Relaxed structures from a DFT study of As on O's site at the threading screw (c-type) dislocation in ZnO (P63mc)

They can include metastable forms and reference structures, such as a clean host or a free molecule. Learned potentials proposed many of the starting structures, and made any amorphous part.

The defect in the dipole's cell (AsO335Zn336, charge -1), relaxed in r2SCAN:
672
Lattice="17.7143 -19.567 2.6031 20.9673 19.567 -2.603 0 0 10.4225" pbc="T T T"
O 27.659 12.135 -1.492
O 18.036 12.114 -1.401
O 16.443 14.881 -1.385
O 21.227 12.193 -1.309
O 24.448 12.195 -1.339
O 19.603 14.983 -1.161
Zn 14.741 10.243 -1.058
O 22.835 14.968 -1.115
Zn 22.853 7.418 -0.85
Zn 16.399 7.48 -0.86
Zn 27.711 10.249 -0.913
Zn 21.209 10.262 -0.881
Zn 24.479 10.263 -0.919
Zn 16.371 12.991 -0.854
Zn 26.094 7.433 -0.774
Zn 17.993 10.242 -0.79
O 21.213 17.774 -0.837
Zn 19.611 7.436 -0.664
Zn 19.599 13.065 -0.65
Zn 26.092 13.054 -0.706
Zn 17.997 4.655 -0.585
Zn 22.843 13.051 -0.593
Zn 21.237 4.647 -0.486
Zn 24.498 4.629 -0.544
Zn 17.952 15.859 -0.548
Zn 21.215 15.84 -0.41
Zn 19.629 1.87 -0.235
Zn 22.878 1.869 -0.228
O 5.119 4.647 -0.096
O 32.284 1.893 0.016
Zn 24.445 -0.897 0.132
Zn 1.86 0.9 0.105
Zn 5.105 0.892 0.107
Zn 37.283 0.897 0.145
O 8.296 4.771 0.1
Zn 14.601 -0.882 0.196
Zn 8.309 0.854 0.205
O 9.766 2.131 0.187
O 34.03 4.657 0.234
Zn 27.646 -0.852 0.254
Zn 33.937 0.896 0.256
O 9.986 7.451 0.433
Zn 16.351 -3.661 0.531
Zn 6.72 3.663 0.516
O 11.463 -4.637 0.631
Zn 26.054 -3.665 0.563
O 11.645 4.642 0.617
O 11.582 10.255 0.577
O 30.973 -4.647 0.7
O 30.805 4.651 0.708
Zn 30.865 -1.538 0.829
Zn 11.538 1.549 0.767
O 13.211 7.46 0.796
Zn 13.137 -3.58 0.872
Zn 32.477 3.594 0.942
Zn 9.824 3.926 0.941
Zn 8.275 6.575 0.872
O 29.24 7.446 0.913
O 14.79 10.275 0.921
Zn 27.599 -6.576 0.959
Zn 29.152 -3.925 1.01
O 24.49 10.311 1.049
O 8.288 -4.602 1.098
O 13.445 1.992 1.093
O 14.835 4.692 1.142
O 22.827 7.357 1.117
O 16.429 7.463 1.119
O 21.155 10.309 1.087
O 27.656 10.253 1.06
O 16.38 13.119 1.12
O 32.773 -1.988 1.158
O 9.961 -1.707 1.214
O 27.626 4.62 1.164
Zn 11.539 6.522 1.23
O 26.018 7.445 1.199
O 17.997 10.289 1.181
Zn 11.574 -6.491 1.256
Zn 30.859 -6.519 1.336
O 29.294 1.722 1.275
O 19.628 7.443 1.312
O 19.599 13.115 1.322
O 26.049 13.101 1.269
Zn 9.964 -9.315 1.39
O 5.106 -4.593 1.403
O 17.996 4.609 1.395
O 24.445 4.59 1.431
Zn 30.912 6.498 1.355
Zn 13.128 9.334 1.392
O 22.822 13.073 1.381
O 17.976 15.935 1.428
Zn 9.979 -3.686 1.521
O 21.217 4.597 1.487
Zn 22.832 9.319 1.54
Zn 29.312 9.313 1.532
Zn 8.353 -6.505 1.619
O 6.713 -1.797 1.586
O 26.054 1.794 1.624
Zn 29.314 3.703 1.589
Zn 14.727 12.138 1.553
O 21.21 15.897 1.566
Zn 32.475 -3.818 1.743
O 3.491 -1.799 1.741
O 35.684 -1.752 1.722
O 16.357 1.767 1.668
O 19.593 1.788 1.743
Zn 13.152 3.828 1.667
Zn 27.677 6.521 1.71
Zn 14.763 6.586 1.659
Zn 16.361 9.345 1.697
Zn 27.668 12.085 1.742
O 22.835 1.787 1.752
Zn 26.033 9.339 1.774
Zn 17.964 12.147 1.824
Zn 16.301 14.97 1.806
Zn 17.994 6.526 1.901
Zn 24.411 6.528 1.924
Zn 19.63 9.351 1.867
Zn 21.197 12.079 1.939
Zn 24.453 12.076 1.909
Zn 6.762 -3.732 2.009
Zn 16.345 3.726 1.999
Zn 26.095 3.734 2.049
Zn 21.267 6.538 1.985
O 17.929 -1.002 2.09
O 21.203 -0.993 2.081
O 24.466 -0.997 2.119
O 1.861 0.984 2.087
O 5.127 0.987 2.094
O 37.269 1 2.128
Zn 19.561 14.935 2.062
Zn 22.82 14.893 2.12
Zn 3.498 -3.733 2.166
O 14.569 -1.048 2.228
O 8.352 1.019 2.205
Zn 19.591 3.729 2.165
Zn 22.84 3.725 2.178
O 27.685 -1.018 2.25
Zn 8.266 -0.921 2.287
Zn 11.065 -0.637 2.271
Zn 30.401 0.654 2.332
Zn 27.604 0.924 2.339
Zn 14.641 0.961 2.296
O 33.907 1.056 2.287
O 19.579 -14.919 2.45
O 19.579 -3.76 2.375
O 22.831 -3.76 2.397
Zn 5.117 -0.958 2.448
Zn 33.964 -0.952 2.358
Zn 21.18 17.687 2.388
O 16.313 -14.92 2.54
O 16.329 -3.756 2.509
Zn 1.874 -0.952 2.494
Zn 37.305 -0.943 2.496
Zn 17.966 0.943 2.457
Zn 21.213 0.944 2.487
Zn 24.458 0.95 2.471
O 6.746 3.754 2.505
O 17.961 -12.137 2.643
O 21.205 -12.126 2.614
O 17.97 -6.532 2.621
O 21.204 -6.533 2.567
O 26.079 -3.759 2.553
O 24.418 -12.086 2.736
O 19.588 -9.331 2.651
O 22.814 -9.313 2.686
O 24.449 -6.539 2.668
O 11.542 1.127 2.709
O 14.721 -12.117 2.828
O 16.36 -9.34 2.767
O 14.735 -6.57 2.827
Zn 19.571 -1.833 2.805
Zn 22.826 -1.832 2.826
O 30.868 -1.113 2.766
Zn 3.49 1.822 2.815
O 8.34 6.562 2.848
O 26.062 -9.341 2.875
O 27.667 -6.564 2.935
O 13.088 -3.792 2.859
Zn 16.298 -1.808 2.86
Zn 6.712 1.822 2.926
Zn 35.641 1.806 2.911
O 32.433 3.803 2.929
O 9.945 3.85 2.892
Zn 17.962 -15.887 3.023
Zn 21.199 -15.893 3.006
O 13.117 -9.317 3.027
O 29.272 -3.848 2.96
Zn 26.047 -1.825 2.967
O 11.474 -12.114 3.134
Zn 17.977 -4.625 3.131
Zn 21.2 -4.628 3.074
Zn 5.094 4.626 3.125
Zn 14.728 -15.904 3.19
Zn 19.591 -13.092 3.196
Zn 22.805 -13.091 3.245
Zn 19.596 -7.449 3.24
O 11.506 -6.501 3.235
Zn 24.425 -4.63 3.161
Zn 9.815 1.921 3.232
O 11.591 6.491 3.212
Zn 16.365 -13.095 3.299
Zn 17.995 -10.284 3.314
Zn 21.2 -10.27 3.279
Zn 22.804 -7.433 3.271
O 30.911 -6.491 3.317
Zn 14.78 -4.672 3.328
Zn 29.146 -1.916 3.285
O 30.857 6.51 3.336
Zn 24.393 -10.24 3.401
O 9.905 -9.306 3.366
Zn 16.398 -7.464 3.362
Zn 13.201 -1.929 3.419
Zn 8.248 4.678 3.407
Zn 34.13 4.669 3.401
O 13.165 9.288 3.37
Zn 13.144 -13.075 3.544
Zn 14.778 -10.263 3.497
Zn 26.002 -7.464 3.459
Zn 27.576 -4.675 3.474
O 9.776 -3.828 3.49
Zn 32.542 1.938 3.482
O 29.329 9.314 3.508
O 14.784 12.117 3.53
O 8.266 -6.537 3.598
O 13.137 3.584 3.634
O 29.126 3.841 3.558
O 14.777 6.454 3.633
Zn 27.633 -10.246 3.656
Zn 13.175 -7.451 3.657
O 32.458 -3.573 3.71
O 27.612 6.556 3.687
Zn 9.919 7.443 3.65
O 16.325 9.28 3.669
O 26.179 9.358 3.747
Zn 11.565 -10.266 3.801
Zn 29.239 -7.434 3.764
Zn 11.552 -4.617 3.828
O 19.455 9.316 3.838
As 22.823 9.292 3.845
Zn 11.513 10.26 3.813
O 17.965 12.15 3.803
O 16.407 14.974 3.779
Zn 30.799 -4.63 3.95
Zn 11.474 4.639 3.869
Zn 30.898 4.623 3.908
O 24.491 6.326 3.901
O 17.991 6.46 3.876
O 21.129 12.257 3.914
O 24.529 12.278 3.881
Zn 9.958 -7.453 4.016
O 6.685 -3.638 3.996
O 11.354 -1.37 3.981
O 30.699 1.377 4.045
O 16.366 3.641 3.975
O 26.081 3.579 4.036
O 21.151 6.33 3.957
Zn 13.119 7.438 4.04
O 19.58 15.027 4.043
O 3.456 -3.673 4.144
O 19.547 3.608 4.139
Zn 29.302 7.451 4.128
O 22.836 14.975 4.097
O 22.815 3.612 4.159
Zn 14.696 10.254 4.153
O 8.182 -0.79 4.265
O 14.614 0.839 4.294
O 27.555 0.768 4.319
Zn 14.69 4.611 4.335
Zn 16.352 7.433 4.346
Zn 27.801 10.262 4.295
Zn 16.315 13.081 4.323
Zn 8.274 -4.757 4.377
Zn 9.562 -2.137 4.363
Zn 32.092 -1.714 4.423
O 5.052 -0.879 4.426
O 33.936 -0.829 4.356
O 17.92 0.862 4.433
Zn 12.779 1.727 4.351
Zn 28.903 2.148 4.419
Zn 27.612 4.769 4.437
Zn 25.997 7.509 4.374
Zn 17.86 10.271 4.396
O 21.218 17.775 4.369
O 1.839 -0.892 4.471
O 37.271 -0.884 4.472
O 24.414 0.847 4.452
O 21.183 0.863 4.467
Zn 19.62 7.459 4.474
Zn 19.51 13.128 4.547
Zn 26.161 13.142 4.493
Zn 5.096 -4.652 4.62
Zn 17.944 4.643 4.624
Zn 22.83 7.147 4.64
Zn 20.96 10.392 4.598
Zn 24.689 10.416 4.552
Zn 22.83 13.026 4.55
Zn 21.169 4.543 4.719
Zn 24.479 4.538 4.662
Zn 17.928 15.863 4.674
O 16.35 -1.884 4.847
O 19.598 -1.888 4.787
O 22.866 -1.891 4.808
Zn 35.575 -1.843 4.848
O 3.518 1.871 4.796
Zn 16.246 1.857 4.798
Zn 21.216 15.838 4.794
Zn 6.673 -1.869 4.907
O 6.813 1.859 4.91
O 35.691 1.88 4.9
O 17.957 -15.811 5.002
O 21.21 -15.819 4.986
Zn 3.458 -1.889 4.98
O 26.169 -1.876 4.952
Zn 19.543 1.833 4.974
Zn 22.807 1.834 4.998
Zn 26.034 1.825 4.959
O 17.971 -4.653 5.11
O 21.225 -4.656 5.054
O 24.493 -4.654 5.144
O 5.149 4.637 5.108
O 14.706 -15.812 5.168
O 19.597 -13.042 5.174
O 22.831 -13.035 5.225
O 19.601 -7.449 5.219
O 22.844 -7.437 5.249
O 29.5 -1.895 5.217
O 10.142 1.882 5.162
O 16.351 -13.04 5.277
O 17.994 -10.263 5.291
O 21.218 -10.242 5.257
O 16.392 -7.485 5.339
O 14.797 -4.769 5.307
Zn 17.982 -0.904 5.315
Zn 21.228 -0.918 5.312
Zn 1.886 0.893 5.315
Zn 5.145 0.886 5.324
Zn 37.326 0.889 5.35
Zn 17.95 -17.737 5.431
O 24.443 -10.231 5.377
O 26.081 -7.456 5.435
O 27.742 -4.66 5.444
O 13.332 -2.116 5.394
Zn 24.492 -0.914 5.353
Zn 14.789 -0.839 5.411
Zn 8.49 0.885 5.407
O 8.403 4.646 5.376
O 34.141 4.781 5.381
O 13.119 -12.997 5.518
O 14.752 -10.233 5.474
Zn 27.844 -0.899 5.461
Zn 34.121 0.852 5.471
O 32.671 2.14 5.458
O 27.683 -10.256 5.633
O 13.119 -7.45 5.64
Zn 19.606 -3.683 5.611
Zn 22.842 -3.689 5.628
O 9.996 7.44 5.63
Zn 19.588 -14.946 5.682
O 29.319 -7.459 5.744
Zn 16.373 -3.664 5.723
Zn 6.74 3.656 5.746
Zn 16.36 -14.95 5.778
Zn 21.202 -12.123 5.847
O 11.535 -10.253 5.78
Zn 18.003 -6.481 5.848
Zn 21.213 -6.482 5.803
O 11.461 -4.628 5.825
Zn 26.075 -3.667 5.796
O 11.629 4.639 5.842
O 11.579 10.246 5.792
Zn 17.993 -12.143 5.876
Zn 19.604 -9.304 5.885
Zn 22.806 -9.288 5.925
Zn 24.437 -6.477 5.906
O 30.959 -4.648 5.923
O 30.797 4.652 5.908
Zn 14.786 -12.115 6.048
Zn 24.393 -12.101 5.984
Zn 16.415 -9.333 6.003
O 9.911 -7.444 6
Zn 11.564 -1.527 5.974
Zn 30.901 1.556 6.037
O 13.191 7.438 6.018
Zn 26.025 -9.308 6.108
Zn 14.826 -6.572 6.079
Zn 13.278 -3.91 6.149
Zn 9.956 3.583 6.085
Zn 8.328 6.488 6.067
O 29.245 7.482 6.114
O 14.778 10.254 6.131
Zn 27.651 -6.493 6.154
Zn 29.287 -3.587 6.153
Zn 32.616 3.93 6.222
Zn 13.191 -9.32 6.258
O 6.717 -7.42 6.325
O 9.658 -1.97 6.304
O 14.808 4.608 6.309
O 16.397 7.436 6.326
O 27.698 10.309 6.275
O 16.424 13.029 6.302
Zn 11.563 -12.128 6.373
Zn 11.578 -6.507 6.437
O 8.28 -4.662 6.353
O 13.136 1.716 6.422
O 28.993 1.996 6.363
O 27.607 4.693 6.416
O 26.033 7.469 6.366
O 17.974 10.253 6.374
O 32.461 -1.702 6.493
Zn 11.518 6.492 6.467
Zn 30.909 6.527 6.539
O 19.6 7.415 6.465
O 24.526 10.348 6.55
O 19.585 13.135 6.527
O 22.836 13.123 6.538
O 26.098 13.157 6.472
Zn 10.006 -9.316 6.596
Zn 30.831 -6.49 6.572
O 5.125 -4.523 6.596
O 17.992 4.601 6.61
O 24.459 4.553 6.638
O 22.831 7.332 6.626
Zn 13.121 9.312 6.605
O 21.13 10.324 6.59
Zn 13.117 3.693 6.73
O 21.211 4.552 6.695
Zn 14.74 12.118 6.75
O 18.004 15.945 6.663
Zn 32.432 -3.677 6.805
O 35.704 -1.776 6.844
O 16.381 1.806 6.796
Zn 14.737 6.508 6.831
Zn 29.34 9.34 6.756
O 21.235 15.908 6.775
Zn 8.38 -6.554 6.869
Zn 9.964 -3.804 6.878
O 6.748 -1.726 6.878
O 26.09 1.738 6.929
Zn 29.288 3.829 6.946
Zn 27.686 6.587 6.937
Zn 16.335 9.315 6.91
Zn 22.839 9.321 6.911
O 3.495 -1.787 6.961
O 19.594 1.778 6.953
O 22.845 1.774 6.976
Zn 26.131 9.329 6.994
Zn 17.998 12.091 7.043
Zn 17.97 6.518 7.094
Zn 24.517 6.474 7.132
Zn 19.547 9.281 7.075
Zn 21.215 12.194 7.144
Zn 24.481 12.214 7.114
Zn 16.427 14.816 7.063
Zn 6.784 -3.679 7.209
Zn 16.336 3.74 7.218
Zn 21.167 6.471 7.185
O 17.964 -0.997 7.302
O 21.231 -0.999 7.294
O 24.505 -1.014 7.334
O 1.883 0.989 7.297
O 5.159 1.005 7.306
O 37.302 0.995 7.337
Zn 26.116 3.696 7.263
Zn 19.597 14.944 7.284
Zn 22.854 14.924 7.326
O 17.97 -17.69 7.412
Zn 3.497 -3.727 7.381
O 14.744 -1.01 7.412
O 8.527 1.067 7.442
Zn 19.577 3.709 7.385
Zn 22.847 3.713 7.4
O 27.87 -1.063 7.492
Zn 8.468 -0.939 7.511
Zn 31.36 -0.628 7.549
Zn 12.03 0.652 7.484
Zn 14.829 0.928 7.498
O 34.076 1.028 7.472
O 19.6 -3.758 7.59
O 22.85 -3.768 7.607
Zn 34.154 -0.91 7.559
Zn 27.812 0.947 7.563
Zn 21.249 17.695 7.605
O 19.6 -14.922 7.661
O 16.348 -3.757 7.712
Zn 37.312 -0.951 7.69
Zn 1.874 -0.946 7.703
Zn 5.124 -0.94 7.671
Zn 17.965 0.946 7.659
Zn 21.216 0.937 7.702
Zn 24.469 0.93 7.703
O 6.762 3.756 7.724
O 16.344 -14.915 7.758
O 21.224 -12.133 7.826
O 17.983 -6.534 7.828
O 21.216 -6.54 7.78
O 26.1 -3.763 7.773
O 17.98 -12.134 7.855
O 19.6 -9.333 7.863
O 22.833 -9.329 7.901
O 24.458 -6.538 7.884
O 11.557 -1.112 7.921
O 14.764 -12.071 8.026
O 24.459 -12.132 7.958
O 16.38 -9.325 7.979
Zn 19.601 -1.832 8.024
Zn 22.856 -1.841 8.035
O 30.891 1.136 7.983
Zn 3.515 1.83 8.022
O 8.357 6.568 8.041
O 26.068 -9.348 8.084
O 14.757 -6.559 8.055
O 27.686 -6.576 8.128
O 13.153 -3.84 8.101
O 29.338 -3.802 8.141
Zn 16.377 -1.826 8.135
Zn 26.135 -1.813 8.117
Zn 6.792 1.808 8.075
O 10.009 3.801 8.072
Zn 17.983 -15.892 8.236
Zn 21.22 -15.896 8.215
O 13.126 -9.304 8.238
Zn 35.721 1.827 8.184
O 32.492 3.858 8.174
O 9.973 9.309 8.244
Zn 17.999 -4.629 8.333
Zn 21.219 -4.634 8.287
Zn 5.11 4.617 8.347
Zn 14.748 -15.905 8.381
Zn 19.605 -13.095 8.409
O 11.493 -12.096 8.358
O 11.509 -6.479 8.421
Zn 24.447 -4.628 8.384
Zn 13.281 -1.911 8.442
O 11.594 6.504 8.448
Zn 16.38 -13.089 8.505
Zn 22.821 -13.102 8.46
Zn 18.007 -10.283 8.529
Zn 21.212 -10.276 8.491
Zn 19.608 -7.452 8.452
Zn 22.819 -7.445 8.482
Zn 32.617 1.929 8.508
Zn 8.311 4.67 8.543
O 30.852 6.502 8.521
Zn 24.414 -10.272 8.607
O 9.918 -9.272 8.578
Zn 16.42 -7.459 8.59
O 30.909 -6.508 8.553
Zn 14.844 -4.676 8.616
Zn 27.642 -4.673 8.612
Zn 9.895 1.94 8.636
O 13.191 9.303 8.584
Zn 14.796 -10.231 8.716
Zn 26.02 -7.465 8.657
Zn 29.233 -1.937 8.695
O 13.323 3.837 8.7
Zn 34.191 4.68 8.687
O 29.275 9.306 8.733
O 14.816 12.105 8.732
Zn 13.202 -12.989 8.773
O 8.328 -6.435 8.844
O 32.638 -3.827 8.775
O 9.964 -3.567 8.847
O 14.835 6.544 8.812
Zn 27.632 -10.265 8.866
Zn 13.177 -7.436 8.86
O 29.3 3.588 8.915
O 27.669 6.46 8.915
Zn 9.919 7.441 8.872
O 16.408 9.319 8.887
Zn 11.572 -10.242 9.02
Zn 29.238 -7.445 8.986
Zn 11.546 4.62 9.042
O 19.581 9.262 9.044
O 22.838 9.301 8.965
O 26.1 9.273 8.962
Zn 11.525 10.248 9.021
Zn 11.624 -4.629 9.081
Zn 30.87 -4.62 9.126
O 24.497 6.43 9.1
O 18.014 6.468 9.079
O 6.739 -3.614 9.187
O 11.743 1.384 9.196
O 16.412 3.644 9.208
O 26.08 3.626 9.237
Zn 30.962 4.644 9.158
O 21.188 6.441 9.152
Zn 13.139 7.449 9.236
Zn 9.983 -7.425 9.254
O 31.07 -1.36 9.261
O 3.5 -3.659 9.362
O 19.622 3.656 9.361
O 22.85 3.659 9.375
Zn 29.319 7.44 9.359
Zn 8.411 -4.593 9.549
O 8.488 -0.821 9.509
O 34.233 -0.778 9.538
O 14.912 0.794 9.478
Zn 6.752 -7.413 9.558
Zn 32.861 -2.132 9.638
Zn 10.325 -1.714 9.569
O 5.153 -0.879 9.648
O 27.83 0.825 9.56
O 18.03 0.868 9.636
Zn 29.657 1.733 9.631
Zn 13.536 2.146 9.574
Zn 27.744 4.617 9.614
Zn 14.824 4.763 9.59
O 1.899 -0.884 9.682
O 37.363 -0.867 9.67
O 21.25 0.879 9.678
O 24.5 0.874 9.677
Zn 5.163 -4.602 9.846
O 19.57 -1.879 10.004
O 22.833 -1.887 10.016
Zn 6.853 -1.833 10.014
O 3.488 1.877 10.003
O 16.272 -1.865 10.118
O 26.08 -1.886 10.104
Zn 26.192 1.842 10.054
O 6.736 1.879 10.064
Zn 16.421 1.874 10.119
O 17.97 -15.811 10.216
O 21.22 -15.811 10.194
Zn 3.532 -1.868 10.182
Zn 35.747 -1.852 10.173
O 35.612 1.869 10.168
O 21.204 -4.654 10.266
O 17.94 -4.644 10.315
O 14.721 -15.807 10.371
O 19.593 -13.034 10.386
O 22.828 -13.043 10.438
O 19.581 -7.442 10.431
O 24.46 -4.658 10.364
O 12.947 -1.878 10.373
O 16.35 -13.028 10.485
O 17.973 -10.243 10.506
O 21.207 -10.242 10.469
O 22.825 -7.441 10.459
Zn 17.943 -0.895 10.531
Zn 21.204 -0.904 10.523
Zn 17.976 -17.738 10.646
O 24.43 -10.247 10.582
O 26.041 -7.499 10.634
O 16.346 -7.44 10.564
O 27.63 -4.781 10.591
O 14.686 -4.649 10.585
O 13.133 -12.998 10.749
O 14.738 -10.221 10.692
O 29.099 -2.137 10.668
O 13.094 -7.442 10.839
Zn 19.584 -3.679 10.819
Zn 22.82 -3.683 10.84
Zn 19.6 -14.94 10.892
Zn 16.376 -14.937 10.979
O 11.509 -10.246 10.996
O 29.312 -7.462 10.97
Zn 21.199 -6.481 11.012
Zn 17.992 -12.127 11.087
Zn 21.204 -12.124 11.058
Zn 19.596 -9.299 11.096
Zn 22.802 -9.293 11.13
Zn 17.985 -6.471 11.066
Zn 24.422 -6.484 11.11
Zn 24.401 -12.12 11.181
Zn 16.394 -9.298 11.215
O 9.9 -7.437 11.23
Zn 14.797 -12.099 11.275
Zn 26.011 -9.341 11.319
Zn 14.763 -6.49 11.276
Zn 13.17 -9.304 11.471
Zn 11.558 -12.126 11.576
O 17.939 -17.688 12.628
